HfO₂(001) (monoclinic, clean surface), surface Hf atom (bonded to 4 O and H; 0.9 Å below the adsorbate-free surface's top heavy atom) beside intact adsorbed B2H6, adsorbed at an areal density of 0.95/nm² | r²SCAN+rVV10 (remark: the surface is metastable, as it has a lower form; at best metastable, as a reacted form is lower; a bond of the surface opens) | shortest bond length Hf-O 1.90 Å | longest bond length Hf-O 2.08 Å | bond length Hf-H 2.20 Å